Simulation summary

With r2SCAN meta-GGA, we obtain for RhNi₂ScB (P4/mmm) an electrons per atom (filled shells, B 2p) of 2.8 and a band centre from the Fermi level (filled shells, B 2p) of -4.95 eV.
With r2SCAN+rVV10, we obtain for Pt₃CoO₈ (R-3m) a hole mass (in the ab plane) of 1.8 m_e and a hole mass (along c) of 14 m_e.
With r2SCAN+U+rVV10, we obtain for CuAg₂NaCl₅ (Cmc2₁) a site moments (Cu) of 0.48 μB.
With HSE06 hybrid DFT, we obtain for AgFr₂Cl₄ (P4/mmm) a computed band gap of 1.7 eV.
Calculations on CuIr₂Ru (P4/mmm) with r2SCAN meta-GGA yield a volume of 13 Å³/atom.
Calculations on UH₂I₂Cl₂ (C2/m) with r2SCAN+rVV10 yield an electron mass (at 3° from the normal to the ab plane) of 7.5 m_e and an electron mass (along b) of 9.1 m_e.
Calculations on L10 iron platinum with r2SCAN meta-GGA yield an interband ε2 (0.5 eV) of 7.3, an interband ε2 (0.75 eV) of 9.3, an interband ε2 (1 eV) of 11, an interband ε2 (1.25 eV) of 17, an interband ε2 (1.5 eV) of 21 and an interband ε2 (2 eV) of 29.
With r2SCAN meta-GGA, we obtain for Ru₅Ta₂B₂As (P4/mbm) a states at Fermi level with spin-orbit coupling of 0.29 per eV per atom.
Calculations on Ca2B2O5 (P212121) with r2SCAN meta-GGA yield a distance to the next valence band of 0.00 eV.
Calculations on Cu₄La₄Cs₂S₉ (C2/m) with r2SCAN+rVV10 yield a distance to the next valence band of 0.07 eV.
Calculations on Tl₄I₃F (Immm) with r2SCAN+rVV10 shifted to the HSE06 gap yield a refractive index at 589 nm (along a) of 2.53, a refractive index at 589 nm (along b) of 2.54 and a refractive index at 589 nm (along c) of 2.49.
With r2SCAN+rVV10, we obtain for CsPbBrCl2 (P4/mbm) an electron density of states mass of 0.52 m_e, an effective density of conduction states at 300 K of 9.3e+18 per cm³, a distance to the next conduction band of 0.44 eV, a hole mass of 0.28 m_e, a hole density of states mass of 0.28 m_e and an effective density of valence states at 300 K of 3.8e+18 per cm³.